Calculated properties

Formula	Symmetry	Method	Result
MgGa8	I4/mmm	DFT (r2SCAN)	unscreened plasma frequency 9.09 eV; rms Fermi velocity ⟨v_F²⟩^(1/2) 12.7 ×10⁵ m/s; ρλ 7.99 ×10⁻¹⁶ Ω m²; minimum plasma energy ħω_p 9.07 eV; maximum plasma frequency 9.13 eV; ρ_0λ along the best axis 7.82 ×10⁻¹⁶ Ω m²
Ti3Ni2Pd	P4/mmm	DFT (r2SCAN)	unscreened plasma frequency 3.33 eV; rms Fermi velocity ⟨v_F²⟩^(1/2) 2.76 ×10⁵ m/s; ρλ 13.5 ×10⁻¹⁶ Ω m²; minimum plasma energy ħω_p 1.36 eV; maximum plasma frequency 3.97 eV; ρ_0λ along the best axis 9.57 ×10⁻¹⁶ Ω m²
SrAg2InGa	Imm2	DFT (r2SCAN)	unscreened plasma frequency 5.13 eV; rms Fermi velocity ⟨v_F²⟩^(1/2) 7.88 ×10⁵ m/s; ρλ 16.0 ×10⁻¹⁶ Ω m²; minimum plasma energy ħω_p 4.79 eV; maximum plasma frequency 5.35 eV; ρ_0λ along the best axis 15.2 ×10⁻¹⁶ Ω m²
ScTi4Pt5	P4/mmm	DFT (r2SCAN)	unscreened plasma frequency 4.85 eV; rms Fermi velocity ⟨v_F²⟩^(1/2) 4.83 ×10⁵ m/s; ρλ 10.6 ×10⁻¹⁶ Ω m²; minimum plasma energy ħω_p 4.69 eV; maximum plasma frequency 5.15 eV; ρ_0λ along the best axis 10.3 ×10⁻¹⁶ Ω m²
CeAsSe	Pnma	DFT (r2SCAN)	unscreened plasma frequency 0.98 eV; rms Fermi velocity ⟨v_F²⟩^(1/2) 1.64 ×10⁵ m/s; ρλ 175 ×10⁻¹⁶ Ω m²; minimum plasma energy ħω_p 0.12 eV; maximum plasma frequency 1.57 eV; ρ_0λ along the best axis 94.8 ×10⁻¹⁶ Ω m²
Sr2Cu4AlSi	P-3m1	DFT (r2SCAN)	unscreened plasma frequency 4.71 eV; rms Fermi velocity ⟨v_F²⟩^(1/2) 7.02 ×10⁵ m/s; ρλ 17.6 ×10⁻¹⁶ Ω m²; minimum plasma energy ħω_p 2.29 eV; maximum plasma frequency 5.53 eV; ρ_0λ along the best axis 13.3 ×10⁻¹⁶ Ω m²
A15 Cr3Si	-	DFT (r2SCAN)	unscreened plasma frequency 4.21 eV; rms Fermi velocity ⟨v_F²⟩^(1/2) 3.66 ×10⁵ m/s; ρλ 10.2 ×10⁻¹⁶ Ω m²
TlBa7(BO3)6	R-3	DFT (r2SCAN)	unscreened plasma frequency 0.43 eV; rms Fermi velocity ⟨v_F²⟩^(1/2) 0.49 ×10⁵ m/s; ρλ 146 ×10⁻¹⁶ Ω m²; minimum plasma energy ħω_p 0.27 eV; maximum plasma frequency 0.49 eV; ρ_0λ along the best axis 117 ×10⁻¹⁶ Ω m²